| Compound | Space group | Case | Theory | Result |
|---|---|---|---|---|
| ZrPtSe3Te | P3m1, trigonal | - | HSE06 | electronic DOS in a window of about ±0.2 eV centered on the Fermi energy 0.093 states/eV per atom |
| Al2BaC2 | P-3m1, trigonal | on the lattice of SrAl2C2 | LDA | electronic DOS in a window of about ±0.2 eV centered on the Fermi energy 0.245 states/eV per atom |
| SnCo3Fe2 | P-3m1, trigonal | on the lattice of Fe2Co3Ge | rSCAN | electronic DOS in a window of about ±0.2 eV centered on the Fermi energy 0.384 states/eV per atom; near-EF spin polarization -26.93 %; largest local magnetic moment (spin contribution) 3.050 μB |
| Hf3Te | Pm-3m, cubic | - | r2SCAN+SOC | electronic DOS in a window of about ±0.2 eV centered on the Fermi energy 0.923 states/eV per atom; average vF 3.633 10⁵ m/s |
| NbCuAg | P63/mmc | - | r2SCAN+SOC | electronic DOS in a window of about ±0.2 eV centered on the Fermi energy 0.305 states/eV per atom |
| Al3InAs3N | Pm, monoclinic | - | r2SCAN+SOC | electronic DOS in a window of about ±0.2 eV centered on the Fermi energy 0.070 states/eV per atom |
| Al4N3Sb | Pmm2, orthorhombic | - | r2SCAN | electronic DOS in a window of about ±0.2 eV centered on the Fermi energy 0.120 states/eV per atom |
| ordered YFe2Si1.5Ge0.5 | Amm2, orthorhombic | - | HISS+SOC | electronic DOS in a window of about ±0.2 eV centered on the Fermi energy 0.413 states/eV per atom |
| Al3Li4 | Immm, orthorhombic | - | r2SCAN | electronic DOS in a window of about ±0.2 eV centered on the Fermi energy 0.290 states/eV per atom |
| ZrAuRh | I4mm | - | MS-B86bl | electronic DOS in a window of about ±0.2 eV centered on the Fermi energy 0.631 states/eV per atom; average vF 2.934 10⁵ m/s |
| Al3CuRu2 | P4/mmm, tetragonal | - | OFR2 | electronic DOS in a window of about ±0.2 eV centered on the Fermi energy 0.339 states/eV per atom |
| NiLa2P2 | I4/mmm, tetragonal | - | HSE06 | electronic DOS in a window of about ±0.2 eV centered on the Fermi energy 0.148 states/eV per atom; C11 134.6 GPa; C12 61.98 GPa; C13 6.13 GPa; C33 146.7 GPa; C44 -6.25 GPa |
| Zn5Ni | R32, rhombohedral | - | r2SCAN+rVV10 | electronic DOS in a window of about ±0.2 eV centered on the Fermi energy 0.309 states/eV per atom |
| TiHfP | P-62m, hexagonal | - | revTPSS | electronic DOS in a window of about ±0.2 eV centered on the Fermi energy 0.883 states/eV per atom |
| Zr4C2SbS | P-6m2, hexagonal | - | r2SCAN-L | electronic DOS in a window of about ±0.2 eV centered on the Fermi energy 0.395 states/eV per atom |
| VGeP | I4mm, tetragonal | - | N12 | electronic DOS in a window of about ±0.2 eV centered on the Fermi energy 0.407 states/eV per atom; average vF 2.988 10⁵ m/s; arithmetic mean of the Voigt and Reuss shear moduli 136.9 GPa; Young's modulus E in the Hill approximation 326.3 GPa; C11 364.7 GPa; C12 114.9 GPa |